ferroelectric LiNbO₃ in R3c, no. 161 by HSE06 => calculated minimum direct energy gap 5.10 eV; vs observed: smallest direct gap 4.3 eV (single crystal, 298 K, direct transition)